DFT results

At the r2SCAN meta-GGA level, In2SnSe in I-42d shows a G-modulus of 17 GPa and an elastic modulus (E) of 45 GPa.